Computed values

Task: estimate the DFT-LDA result for BaIrSbF (#129).
Answer: density of states N(E) averaged over approximately E<sub>F</sub> ± 0.4 eV 0.460 states/eV per atom

Q: What does r2SCAN meta-GGA give for CoPtPdCu (#99)?
A: The density of states N(E) averaged over approximately E<sub>F</sub> ± 0.4 eV is 0.718 states/eV per atom, the spin polarisation near the Fermi level is -53.68 % and the highest spin moment of any atom is 2.218 μ_B.

Q: What does HSE06 hybrid DFT give for La substituting for Ca in CaPdCuZn (R3m) (1 in 8)?
A: The density of states N(E) averaged over approximately E<sub>F</sub> ± 0.4 eV is 0.350 states/eV per atom.

Q: What does DFT (PBEsol) give for an Al-on-Ga substitution (4-fold site) in SrRh<sub>2</sub>Ga<sub>2</sub> (#67) (1 in 12)?
A: The density of states N(E) averaged over approximately E<sub>F</sub> ± 0.4 eV is 0.409 states/eV per atom.

Task: estimate the DFT (PBEsol) result for Ti<sub>15</sub>Te<sub>10</sub>Br<sub>2</sub> (#2) (far pair).
Answer: density of states N(E) averaged over approximately E<sub>F</sub> ± 0.4 eV 0.753 states/eV per atom and energy of the pair relative to the two isolated defects -0.015 eV

Q: What does rVV10 give for PtTa<sub>2</sub>Te<sub>3</sub>Se<sub>3</sub> (#8)?
A: The density of states N(E) averaged over approximately E<sub>F</sub> ± 0.4 eV is 0.259 states/eV per atom and the enthalpy of mixing ΔH<sub>mix</sub> from the C2/m end members PtTa<sub>2</sub>Se<sub>6</sub> and PtTa<sub>2</sub>Te<sub>6</sub> is 5.066 meV per atom.

Task: estimate the DFT (PBEsol) result for a Ta-on-W substitution (site 1 of 2) in NbW<sub>2</sub>MoS<sub>8</sub> (#1) (1 in 6).
Answer: density of states N(E) averaged over approximately E<sub>F</sub> ± 0.4 eV 0.322 states/eV per atom

Task: estimate the vdW-DF2 result for Pd substituting for Ni (8-fold site) in Y2Ni3TiGe4 (P-4m2) (1 in 12).
Answer: density of states N(E) averaged over approximately E<sub>F</sub> ± 0.4 eV 0.529 states/eV per atom

Q: What does optPBE-vdW give for a Pd-on-Hf substitution in NaCl-type hafnium monocarbide (1 in 16)?
A: The density of states N(E) averaged over approximately E<sub>F</sub> ± 0.4 eV is 0.166 states/eV per atom.

Task: estimate the DFT (PBEsol) result for a Ti-on-Mn substitution in WMn<sub>2</sub> (#227) (1 in 16).
Answer: density of states N(E) averaged over approximately E<sub>F</sub> ± 0.4 eV 1.324 states/eV per atom

Q: What does HSE06 hybrid DFT give for a B-on-C substitution (next to 1 Mo and 3 Si) in WMoSi<sub>3</sub>C<sub>5</sub> (#160) (1 in 20)?
A: The density of states N(E) averaged over approximately E<sub>F</sub> ± 0.4 eV is 0.252 states/eV per atom.

Q: What does r2SCAN meta-GGA give for Nb4Si4BiSb3 (I4mm)?
A: The density of states N(E) averaged over approximately E<sub>F</sub> ± 0.4 eV is 0.216 states/eV per atom and the enthalpy of mixing ΔH<sub>mix</sub> from the P4/nmm end members NbSiSb and NbSiBi is 7.156 meV per atom.

Q: What does r²SCAN+rVV10 give for Cr substituting for Mn in MnAl12 (Im-3) (1 in 4)?
A: The density of states N(E) averaged over approximately E<sub>F</sub> ± 0.4 eV is 0.289 states/eV per atom.

Q: What does OFR2 give for LaNiCuGa (#160)?
A: The density of states N(E) averaged over approximately E<sub>F</sub> ± 0.4 eV is 0.718 states/eV per atom.

Task: estimate the vdW-DF2 result for an As-on-P substitution (site 3 of 3) in La<sub>2</sub>Pd<sub>3</sub>AgP<sub>4</sub> (#115) (12.5% As).
Answer: density of states N(E) averaged over approximately E<sub>F</sub> ± 0.4 eV 0.411 states/eV per atom

Task: estimate the DFT (PBEsol) result for niobium(IV) carbide (#194).
Answer: density of states N(E) averaged over approximately E<sub>F</sub> ± 0.4 eV 0.382 states/eV per atom

Task: estimate the r2SCAN meta-GGA result for a neutral Ag antisite on the Te site (next to 5 Ag and 1 Bi) in Ag<sub>3</sub>BiTe<sub>4</sub> (#12) (24-atom cell).
Answer: density of states N(E) averaged over approximately E<sub>F</sub> ± 0.4 eV 0.405 states/eV per atom

Task: estimate the r2SCAN meta-GGA result for a neutral Ga vacancy (site 1 of 3) in Y4PtGa3 (P1) (32-atom cell).
Answer: density of states N(E) averaged over approximately E<sub>F</sub> ± 0.4 eV 0.709 states/eV per atom

Q: What does optPBE-vdW give for Si substituting for C in TiCr2AlC2 (P63/mmc) (1 in 16)?
A: The density of states N(E) averaged over approximately E<sub>F</sub> ± 0.4 eV is 0.730 states/eV per atom, the spin polarisation near the Fermi level is 19.40 %, the net μ<sub>spin</sub> per cell is 14.03 μ_B and the highest spin moment of any atom is 1.189 μ_B.

Q: What does HSE06 hybrid DFT give for a neutral Pd-on-Pt antisite in MgPtPdAu (Pmmm) (32-atom cell)?
A: The density of states N(E) averaged over approximately E<sub>F</sub> ± 0.4 eV is 0.365 states/eV per atom.

Q: What does r²SCAN+SOC give for TiNb<sub>2</sub>V<sub>2</sub>B<sub>6</sub> (#65)?
A: The density of states N(E) averaged over approximately E<sub>F</sub> ± 0.4 eV is 0.247 states/eV per atom.

Q: What does HSE06 hybrid DFT give for La<sub>6</sub>IrNi (#2)?
A: The density of states N(E) averaged over approximately E<sub>F</sub> ± 0.4 eV is 0.973 states/eV per atom.

Q: What does r²SCAN+SOC give for the neutral vanadium vacancy (site 2 of 4) in V<sub>15</sub>Ru (#221) (32-atom cell)?
A: The density of states N(E) averaged over approximately E<sub>F</sub> ± 0.4 eV is 1.341 states/eV per atom.

Q: What does r²SCAN+D3(BJ)-ATM+SOC give for Sc2AsTe (C2/m)?
A: The density of states N(E) averaged over approximately E<sub>F</sub> ± 0.4 eV is 0.464 states/eV per atom.

Q: What does r2SCAN meta-GGA give for a Mn-on-Co substitution (next to 11 Co and 1 Cr) in CrCo<sub>8</sub> (#139) (1 in 24) (remark: doubtful: the cells may be in different spin or electronic states, so their differences needn't come from the stated change)?
A: The density of states N(E) averaged over approximately E<sub>F</sub> ± 0.4 eV is 0.860 states/eV per atom, the spin polarisation near the Fermi level is -68.20 %, the net μ<sub>spin</sub> per cell is 33.56 μ_B and the highest spin moment of any atom is 3.283 μ_B.

Q: What does DFT (PBEsol) give for a neutral C interstitial defect in Ta<sub>4</sub>Cr<sub>9</sub> (#166) (52-atom cell)?
A: The density of states N(E) averaged over approximately E<sub>F</sub> ± 0.4 eV is 0.891 states/eV per atom.

Task: estimate the mBEEF result for the neutral Pt vacancy (next to 4 In, 6 Pd and 2 Pt) in PtPdIn (#12) (36-atom cell).
Answer: density of states N(E) averaged over approximately E<sub>F</sub> ± 0.4 eV 0.348 states/eV per atom

Task: estimate the r2SCAN meta-GGA result for WIrRhAl (#139).
Answer: density of states N(E) averaged over approximately E<sub>F</sub> ± 0.4 eV 0.292 states/eV per atom, Hill shear modulus 168.9 GPa, E<sub>Hill</sub> 422.4 GPa, enthalpy of mixing ΔH<sub>mix</sub> from the P4/mmm end members WRh<sub>2</sub>Al and WIr<sub>2</sub>Al -9.265 meV per atom, Poisson's ratio (Voigt–Reuss–Hill average) 0.250 and longitudinal sound speed in the polycrystalline material 5.818 km s⁻¹

Q: What does rVV10 give for Bi substituting for Te (site 1 of 2) in Pt5S2Se6Te2 (P1) (1 in 4)?
A: The density of states N(E) averaged over approximately E<sub>F</sub> ± 0.4 eV is 0.312 states/eV per atom.

Q: What does HSE06 hybrid DFT give for a W-on-Mo substitution in cubic Mo<sub>4</sub>GaS<sub>8</sub> (25% W) (remark: doubtful: the cells may differ in a second way, such as a distortion that only some of them made, so their differences needn't come from the stated change)?
A: The density of states N(E) averaged over approximately E<sub>F</sub> ± 0.4 eV is 0.043 states/eV per atom and the spin polarisation near the Fermi level is -26.80 %.

Q: What does DFT (PBEsol) give for the neutral Cd vacancy (4-fold site) in Cd<sub>2</sub>OS (#36) (32-atom cell)?
A: The density of states N(E) averaged over approximately E<sub>F</sub> ± 0.4 eV is 0.443 states/eV per atom.

Q: What does DFT-LDA give for a neutral Ag vacancy in AgCu2SbTe4 (I-42m) (40-atom cell)?
A: The density of states N(E) averaged over approximately E<sub>F</sub> ± 0.4 eV is 0.423 states/eV per atom.